amorphous gallium-zinc oxide (5:1 Ga:Zn), 11 non-hydroxyl O atoms (those within 4 Å of the defect) at interstitial H (charge +1; as a hydroxyl; nearest metals Ga at 2.3 Å, Ga at 2.4 Å, Ga at 2.5 Å, Ga at 2.5 Å and Ga at 3.1 Å) by DFT-r2SCAN (remark: not checked against measurements; a learned potential made the glass; without the cell's charged background, about 0.2 eV higher per unit of positive charge) => average defect-induced change in the initial-state O 1s binding energy of the same atoms 0.03 eV